| Compound | Space group | Functional | Remark | Result |
|---|---|---|---|---|
| InAl2NP2 | Imm2 | DFT (PBEsol) | doubtful: two programs disagree under PBEsol | orientationally averaged effective hole mass (harmonic average) 0.279 m0 |
| ThLaN2I | P2_1/m | mTASK | doubtful | orientationally averaged effective hole mass (harmonic average) 1.464 m0 |
| NaRbSe | P4/nmm | DFT (PBEsol) | - | orientationally averaged effective hole mass (harmonic average) 1.117 m0; polycrystalline shear modulus in the Voigt-Reuss-Hill approximation 11.19 GPa; Hill-averaged Young's modulus 28.52 GPa; single-crystal elastic constant C11 39.45 GPa; single-crystal elastic constant C12 7.02 GPa |
| Na2TeF6 | P-31m | DFT (PBEsol) | doubtful | orientationally averaged effective hole mass (harmonic average) 2.631 m0 |
| AgCuZnSiTe2Se2 | P1 | rev-vdW-DF2 | - | orientationally averaged effective hole mass (harmonic average) 0.228 m0 |
| LiNa2PO4 | I-42m | DFT (PBEsol) | - | orientationally averaged effective hole mass (harmonic average) 3.493 m0; polycrystalline shear modulus in the Voigt-Reuss-Hill approximation 21.58 GPa; Hill-averaged Young's modulus 57.64 GPa; single-crystal elastic constant C11 75.65 GPa; single-crystal elastic constant C12 37.68 GPa |
| InTl3K2Br6 | C2 | r2SCAN meta-GGA | doubtful | orientationally averaged effective hole mass (harmonic average) 0.838 m0 |
| Lu2BaS4 | Fd-3m | r2SCAN+D3(BJ)-ATM | - | orientationally averaged effective hole mass (harmonic average) 0.890 m0 |
| Sr2Ba3N2S2 | Cm | r2SCAN+SOC | doubtful | orientationally averaged effective hole mass (harmonic average) 2.360 m0 |
| CaB2SiS6 | P1 | HSE06 hybrid DFT | doubtful | orientationally averaged effective hole mass (harmonic average) 1.022 m0 |
| NaCsS | R-3m | HSE06 hybrid DFT | doubtful | orientationally averaged effective hole mass (harmonic average) 3.966 m0 |
| PdBa2Se | R-3m | GLLB-SC | doubtful | orientationally averaged effective hole mass (harmonic average) 0.536 m0 |
| ZrPt3S8 | P-3m1 | DFT-LDA | doubtful | orientationally averaged effective hole mass (harmonic average) 2.247 m0 |
| ZnCaAsF | P4/nmm | rev-vdW-DF2 | doubtful | orientationally averaged effective hole mass (harmonic average) 0.350 m0 |
| AlNaTe2 | P-3m1 | DFT (PBEsol) | - | orientationally averaged effective hole mass (harmonic average) 0.362 m0; polycrystalline shear modulus in the Voigt-Reuss-Hill approximation 21.23 GPa; Hill-averaged Young's modulus 53.61 GPa; single-crystal elastic constant C11 79.90 GPa; single-crystal elastic constant C12 29.01 GPa |
| MgGeN2 | R3m | HLE17 | doubtful | orientationally averaged effective hole mass (harmonic average) 0.614 m0 |
| Na2Ba2BiSb | P-4m2 | r2SCAN+D3(BJ)-ATM | doubtful | orientationally averaged effective hole mass (harmonic average) 1.080 m0 |
| GaCd2LiS4 | I-42m | DFT (PBEsol) | - | orientationally averaged effective hole mass (harmonic average) 0.460 m0; polycrystalline shear modulus in the Voigt-Reuss-Hill approximation 19.17 GPa; Hill-averaged Young's modulus 51.20 GPa; single-crystal elastic constant C11 67.77 GPa; single-crystal elastic constant C12 41.16 GPa |
| YRa2PO6 | Fm-3m | r2SCAN meta-GGA | doubtful | orientationally averaged effective hole mass (harmonic average) 2.272 m0 |
| Pb7Se6Te | R3m | r2SCAN meta-GGA | - | orientationally averaged effective hole mass (harmonic average) 0.723 m0 |
| RbN3 | R-3m | DFT (PBEsol) | doubtful | orientationally averaged effective hole mass (harmonic average) 2.187 m0 |
| InAgRb2I4 | P2/m | SCAN | doubtful | orientationally averaged effective hole mass (harmonic average) 1.087 m0 |
| Pb8SSe6Te | Cmmm | r2SCAN meta-GGA | doubtful | orientationally averaged effective hole mass (harmonic average) 0.138 m0 |
| Ca2Nb2O7 | C2/m | SCAN+rVV10 | - | orientationally averaged effective hole mass (harmonic average) 1.839 m0 |